DFT results

With PBE0-D3(BJ), we obtain for the gas-phase reaction Ga(NH2)(NMe2)2 → Ga(NMe2)2 + NH2 (remark: not checked against measurements) a bond dissociation enthalpy (BDE) at 298 K of 355.6 kJ/mol and a ΔS(298 K, 1 bar) for the reaction of 161 J/(mol K).
Calculations on In(acac)3 adsorbed on hydroxylated α-Al2O3(0001), with 15.3 bridging OH per nm² (coverage 0.73 per nm², intact) with ωB97M-V//r2SCAN+rVV10 (remark: not checked against measurements) yield an energy of adsorption, negative when adsorption is favorable of -2.07 eV.
Calculations on Si solute in Ta2C (ditantalum carbide) (P-3m1) (chemical potentials bounded by the elemental phases or spontaneous vacancy formation, competing compounds not considered) with DFT-r2SCAN (remark: this method missed its lab check) yield an equilibrium Ea for Ta-vacancy-assisted diffusion from the ground-state site, Ta-rich of 9.17 eV and a Q (V_Ta mechanism, equilibrium, C-rich, from the most stable site) of 6.94 eV.
With rev-vdW-DF2 on r2SCAN+rVV10 geometries, we obtain for the reaction Si-H + H2O → Si-OH + H2 of one molecule with one Si-H bond in a-Si:H with 10 at.% H (H12Si108 model) (at one 1.49 Å bond picked as typical, with the attacked Si bonded to H at 1.49, H at 1.49, Si at 2.34 and Si at 2.36 Å, and the leaving H to 1 Si) (remark: the same calculation in r2SCAN+rVV10 missed its lab check on reaction energies; a learned potential made the glass; some cells of the glass have a lower form) a final-state energy relative to the free reactant molecule and pristine glass (by-product in the gas phase, negative if exoergic) of -0.55 eV.
Calculations on Mg-substituted Pbca ZrO2 (antipolar orthorhombic), Mg/(all cations) = 3.12%, compensating O vacancy site fraction = 1.56% (polar-phase (001) in-plane lattice, ε∥ = +3%, this phase in its lowest-energy epitaxial orientation, single quasirandom Zr31MgO63 supercell) with DFT-r2SCAN (remark: not checked against measurements) yield a total energy difference with respect to the Pca2_1 ferroelectric film of -13.7 meV per formula unit.
With HSE06 on r2SCAN+rVV10 geometries, we obtain for an Sc_Al + O_N complex at the (10-10)-plane 180° domain wall in wurtzite AlN (IDB* inversion domain boundary, zigzag, net defect charge +1e, x, y, z = (0.333, 0.667, 0) and (0.667, 0.333, 0) in the nonpolar parent phase, one defect in every 93 Å² of boundary) (remark: not checked against measurements; uncorrected for its images' field, which can attract the wall) a defect binding energy at the domain wall, where positive values favor binding of 0.106 eV and an absolute energy difference between the two domains of 0.000 eV.
Calculations on the reaction SiBrCl2* → SiCl2* + Br* on Si-terminated Mo3Si(110) with RPBE//rev-vdW-DF2 (remark: not checked against measurements) yield a ΔrE for separately adsorbed species of 0.09 eV.
Calculations on gaseous CH4⁺ (doublet, cation of: methane) with ωB97X-D3(BJ) yield a Hirshfeld charge q(C) of 0.20 e, a minimum Hirshfeld charge on a single H atom of 0.15 e, a most positive hydrogen Hirshfeld atomic charge of 0.24 e, a net Hirshfeld spin population at the C site of 0.63, a min. Hirshfeld spin on one H atom of 0.03 and a maximum Hirshfeld atomic spin population for H of 0.16.
Calculations on N_S in free-standing monolayer 2H-WS2 under 2% biaxial tensile strain with rev-vdW-DF2 (remark: not checked against measurements) yield a charge-neutral formation energy with respect to N2 gas and α-sulfur of 1.72 eV.
Calculations on the dissociation of adsorbed CH2 into adsorbed CH and adsorbed H on the Si-terminated (021) surface of C49-TiSi2 (indexed with a < c < b) with harmonic transition-state theory on RPBE//rev-vdW-DF2 yield a lg(k_fwd/s⁻¹) at 200 °C of 4.9, a lg(k_fwd/s⁻¹) at 300 °C of 6.3, a lg(k_fwd/s⁻¹) at 400 °C of 7.3 and a log10(k_rev/s⁻¹) at 300 °C, per site at unit coverages of 3.5.
Calculations on the reaction CH3* + H* → CH4(g) (recombinative desorption) at the two atoms of one dimer (In-CH3 and P-H) on otherwise bare InP(001)-(2×4) with surface heterodimers (in-plane supercell area 2.77 nm²) with HSE06-D3(BJ)//r2SCAN+rVV10 (remark: r2SCAN+rVV10 missed its lab check on barriers) yield an energy barrier of 1.62 eV and a barrier for the back reaction of the adsorbed products of 1.83 eV.
With r2SCAN+rVV10, we obtain for free-standing TiO2 in the rutile structure (P42/mnm, (110) slab, thickness = 4 cation layers) (2×1 surface unit cell, area 38 Å², H2O adsorbed on both sides, 4 on each) (remark: this method missed its lab check) a surface formation energy (mean of both faces, relative to the crystal and free H2O at 0 K) of -0.70 J/m² and an average adsorption energy E_ads per H2O molecule, referenced to the clean slab (negative if favourable) of -0.919 eV.
Calculations on one W atom on a free-standing 1H-WSe2 monolayer with a top-bottom Se vacancy pair at the closest possible separation (as-landed position, N_sheet = 79 with PBC) with HSE06+rVV10 on r2SCAN+rVV10 geometries yield a top filled electronic level, measured from the vacuum level on the side where the atom sits of -4.99 eV and a lowest unoccupied eigenvalue aligned to the electrostatic vacuum potential on the atom's side of -3.81 eV.
With B2GP-PLYP-D3(BJ)//ωB97X-D3(BJ), we obtain for the gas-phase dissociative electron attachment e⁻ + NiF(dmap) → Ni(dmap)⁻ + F (dmap: 1-dimethylamino-2-propoxo) (remark: not checked against measurements; a ground state's spin is unsure; an electronic state is unsure) a 0 K thermochemical limit for the reaction of 5.41 eV.
Calculations on In1 Pt1 Sr1 (Pnma) (DFT-r2SCAN optimised structure, b0 < a0 < c0) with r2SCAN + Boltzmann transport with a constant mean free path (remark: this method missed its lab check; the bands' parts of the mean Hall coefficient nearly cancel, so unequal scattering could change even its sign; so anisotropic that a polycrystal's value can lie far from the mean) yield an ordinary Hall coefficient for B ∥ a and ωcτ ≪ 1 at 295 K (RH < 0 for electrons) of 3.69 ×10⁻¹⁰ m³/C, an ordinary RH at 295 K (H ∥ b, low-field limit, negative if electron-like) of -4.60 ×10⁻¹⁰ m³/C, a normal Hall coefficient at 295 K in a weak magnetic field parallel to c (negative for n-type conduction) of 2.62 ×10⁻¹⁰ m³/C and an ordinary Hall coefficient R0 in the weak-field limit at 295 K, averaged over directions (negative for electron-like carriers) of 0.571 ×10⁻¹⁰ m³/C.
With DFT-PBEsol, we obtain for Al migration by the interstitial mechanism in 3C-SiC (F-43m) (path: the lowest for long-range travel, charge +3) (remark: not checked against measurements) a lowest eigenvalue of the saddle-point elastic dipole tensor relative to the orientation-averaged ground state (positive for lattice expansion) of -6.8 eV, an intermediate principal value of the saddle-point elastic dipole tensor relative to the orientation-averaged ground state (positive = expansive) of 6.7 eV and a maximum eigenvalue of the elastic dipole difference P_saddle − ⟨Pgs⟩, with ⟨ ⟩ the average over orientations (positive = expansive) of 6.7 eV.
Calculations on the etch step *PtCl3 + *Cl → PtCl4(g) (the Pt is an adatom, and takes Cl from the terrace) on Pt(111) + 5.6 Cl nm⁻² (terrace) (1.07 nm² slab cell) with r2SCAN+rVV10 (remark: not checked against measurements; a higher saddle may lie on the way; its electronic state is in doubt) yield a reaction barrier of 0.56 eV and an ETS − E_products(ads) of 0.43 eV.
Calculations on the reaction MoCl5 → MoCl4* + Cl* on F-terminated amorphous SiO2 (4.1 F nm⁻²) (10 Pa gas pressure, 1.45 nm² cell) with transition-state theory on HSE06-D3(BJ)//r2SCAN+rVV10 (remark: r2SCAN+rVV10 missed its lab check on sticking probabilities; one patch of a glass that a learned potential made; the slab has a lower form; with estimated vibrations) yield a log10 of the first-order rate constant for reaction of the adsorbed species, in s⁻¹, at 250 °C of -15.4.
With PBE0-D4//rev-vdW-DF2, we obtain for the sublimation Zn2(C14H25N2Si)2(Me)2(s) → Zn2(C14H25N2Si)2(Me)2(g) (C14H25N2Si has SMILES CC(C)C(C)(C)[Si](C)(C)[N-]Cc1ccccn1) (molecular crystal, space group P21/c, 2 formula units per primitive cell) (remark: the same calculation in rev-vdW-DF2 missed its lab check on differences between like compounds) an electronic sublimation energy (no vibrational corrections) of 170.5 kJ/mol, an enthalpy of sublimation at 298 K, estimated as the static sublimation energy minus 2RT of 165.5 kJ/mol and a ΔE_disp (D4 part of the static sublimation energy) of 203.9 kJ/mol.
With r2SCAN + transition-state theory with r2SCAN vibrations, we obtain for the Ru adatom on hcp Ru(10-12) (ideal cut, lowest-energy termination) (remark: this method missed its lab check; uses lower magnetic states in which it wasn't relaxed) a log10 of the defect diffusivity along [010] in cm²/s at 300 °C of -10.7, a common logarithm of the surface mass-transport product δD (cm³/s) for diffusion along [010] at 100 °C of -27.0, a common logarithm of the surface mass-transport product δD (cm³/s) for diffusion along [010] at 300 °C of -21.1 and a common logarithm of the surface mass-transport product δD (cm³/s) for diffusion along [010] at 400 °C of -19.5.
With r2SCAN+rVV10//rev-vdW-DF2, we obtain for the reaction N2* → 2 N* on Rh(211) (remark: not checked against measurements; the slab's lower magnetic state isn't used) a ΔrE for separately adsorbed species of -0.65 eV.
Calculations on gaseous ZnFCl (name: chlorofluorozinc) with r2SCAN-D4//ωB97X-D3(BJ) (remark: this method's mean absolute error is over its lab check's limit) yield a VIE of 11.75 eV.
Calculations on the reaction B-N + H2O → B-OH + H-N of one molecule with one B-N bond in amorphous SiBCN with 8 at.% H (Si28B24N54C8H10 model) (at one 1.45 Å bond chosen for a low-lying TS, where the attacked B has 3 N neighbors and the leaving N has 1 H and 2 B, at 104° and 118° to the bond) with r2SCAN+rVV10 (remark: barely checked against measurements; the glass is a bond-switching model; other bonds change too; this glass's gap and easiest reactions may be those of defects; probably about 0.2 eV too low, to judge by coupled cluster on molecules; includes the molecule's move from another atom, where it may react more easily; the attacked bond doesn't fully break) yield an energy barrier relative to the most stable pre-reaction complex at the bond of 0.81 eV.
With HSE06-D3(BJ)//r2SCAN+rVV10, we obtain for the reaction [C4H9S]* + Ru(EtCp)2 → EtCp* + [C4H9S]Ru(EtCp) (Ru(EtCp)2 = bis(ethylcyclopentadienyl)ruthenium) at a full inhibitor layer of butanethiol (bound by BuSH + OH* → C4H9S* + H2O; 5.7 per nm²) on OH-covered wurtzite CoO(0001) (5.7 bridging OH/nm²) as a model for the native oxide on Co (in-plane cell area 1.40 nm²) (remark: not checked against measurements; a structure isn't fully relaxed; from a constrained structure, not a true saddle) a transition-state level, with the zero of energy at the separated reactants of 9.58 eV and an activation barrier from the adsorbed state of 10.05 eV.